baddeleyite (zirconium(IV) oxide), Si$_{\mathrm{Zr}}$ center, charge +1, spin 1/2, about C1 symmetry, nucleus: Zr with 7 O at 2.08 to 2.19 Å, 2.08 Å from the atom with the most spin | HSE06 hybrid DFT (remark: the isotropic part is numerically unsure by about 3 MHz; the isotropic part lacks core polarization) | ⁹¹Zr hyperfine interaction tensor eigenvalue closest to zero: 13.6 MHz | intermediate-magnitude principal value of the ⁹¹Zr hyperfine tensor: 14.2 MHz | A(⁹¹Zr) principal value (largest in magnitude): 15.3 MHz